Calculated properties

We ran HSE06+BSE on BeCaO2 [I-42d, tetragonal] and found that its Eb (lowest direct exciton) is 0.869 eV, its lowest bright exciton energy is 6.032 eV, its onset energy of strong light absorption (abs. coeff. 10/μm) is 6.012 eV, its reflectivity at 589 nm is 10.25 % and its refractive index at 589 nm is 1.942.
We ran LDA on PuSe [Pm-3m] and found that its C12 is 67.48 GPa, its C44 is 51.93 GPa, its largest single-site spin moment (m_max) is 5.439 Bohr magnetons, its νH is 0.286, its vL (polycrystal) is 3.516 km/s and its isotropic aggregate VS is 1.926 km/s.
When TaW2 [Fd-3m, cubic] is calculated with HSE06 (remark: doubtful: it includes the strain energy of another functional's geometry), the formation energy from the elements is 0.06 eV atom⁻¹.
When AlGaTe2 [P4/nmm, tetragonal] (-1.5% isotropic strain within the (001) plane) is calculated with r2SCAN, the energy relative to the unstrained structure is 4.420 meV per atom and the direction-averaged in-plane stress σip (positive for tension) is -2.054 GPa.
When HfSe2SnTe2 [Pm, monoclinic] is calculated with r2SCAN+D3(BJ), the average DOS within approximately ±0.4 eV of the Fermi level is 0.266 states/eV per atom.
We ran optB88-vdW on CsFe2Sb2 [I4/mmm, tetragonal] and found that its average DOS within approximately ±0.2 eV of the Fermi level is 0.556 states/eV per atom, its spin polarization around the Fermi energy is 32.34 % and its largest single-site spin moment (m_max) is 1.922 Bohr magnetons.
We ran PBEsol on TaRu [P4/mmm] (-0.5% biaxial strain in the (100) plane) and found that its average DOS within approximately ±0.2 eV of the Fermi level is 0.996 states/eV per atom, its average band velocity magnitude at EF is 4.901 10⁵ m/s, its energy relative to the unstrained structure is 1.009 meV per atom and its direction-averaged in-plane stress σip (positive for tension) is -1.794 GPa.
We ran CHGNet 0.3.0 (machine-learned potential) on ScRhCoGe [F-43m] (at 15 GPa) and found that its cell volume per atom is 13.3 A^3/atom.
When HgPbSe2 [P3m1, trigonal] is calculated with WC (remark: doubtful: it includes the strain energy of another functional's geometry), the formation energy from the elements is -0.33 eV atom⁻¹.
When K2S5 [C2/m, monoclinic] is calculated with r2SCAN, the bulk elastic modulus is 23 GPa.
When HfSc2Zn6Zr3 [I4mm, tetragonal] (+1% isotropic strain within the (001) plane) is calculated with r2SCAN, the average DOS within approximately ±0.4 eV of the Fermi level is 0.652 states/eV per atom, the energy relative to the unstrained structure is 0.872 meV per atom and the direction-averaged in-plane stress σip (positive for tension) is 0.835 GPa.
We ran MVS on AlInSe6Zn3 [R3, rhombohedral] and found that its orientationally averaged effective hole mass (harmonic average) is 0.629 m0.
We ran PBEsol on Ag7Co [I4/mmm, tetragonal] and found that its formation energy from the elements is 0.19 eV atom⁻¹.
We ran r2SCAN on Al2CoNi [Pmma, orthorhombic] (-1% isotropic strain within the (010) plane) and found that its average DOS within approximately ±0.2 eV of the Fermi level is 0.577 states/eV per atom, its energy relative to the unstrained structure is 1.619 meV per atom and its direction-averaged in-plane stress σip (positive for tension) is -2.338 GPa.
We ran LDA on KInBr3 [R3] and found that its formation energy from the elements is -1.40 eV atom⁻¹.
We ran r2SCAN+D3(BJ)-ATM on CsF3Mg [Pm-3m, cubic] (relaxed from I4/mcm) and found that its cell volume per atom is 14.6 A^3/atom.
When FeMn7 [Fm-3m, cubic] is calculated with MACE-MPA-0 (machine-learned potential), the formation energy from the elements is 0.00 eV atom⁻¹.
We ran r2SCAN on AlFe2Zn [I4/mmm, tetragonal] (ferromagnetically ordered) and found that its cell volume per atom is 12.7 A^3/atom.
When Al5Cd [Pmma, orthorhombic] (at the lattice parameters of Al5Zn) is calculated with r2SCAN+SOC, the average DOS within approximately ±0.4 eV of the Fermi level is 0.335 states/eV per atom.
When Ba2SbVN4 [P4mm] is calculated with WC, the average DOS within approximately ±0.2 eV of the Fermi level is 0.287 states/eV per atom.
When OSn2 [P4_2/mnm, tetragonal] is calculated with r2SCAN, the average DOS within approximately ±0.2 eV of the Fermi level is 0.410 states/eV per atom.
When MoPtTe6V [Cm, monoclinic] is calculated with r2SCAN+rVV10, the average DOS within approximately ±0.2 eV of the Fermi level is 0.323 states/eV per atom.
We ran r2SCAN+rVV10 on Ge3Sc2Se3Te3 [R3m, rhombohedral] and found that its density is 5.240 g/cm^3, its avg. NN distance rNN is 2.713 Å, its unit-cell edge length a is 3.935 Å, its unit-cell edge length c is 65.76 Å and its ⟨dNN⟩ (Sc site, 6-fold coordination) is 2.746 Å.
When Mn7Fe2O6 [C2/m] is calculated with PET-OMat-S (machine-learned potential) (remark: doubtful: it relaxed to a cell whose proportions differ from the given one's by over 8%; without LO-TO splitting), the highest phonon wavenumber at q = 0 (without LO–TO splitting) is 550 cm^-1.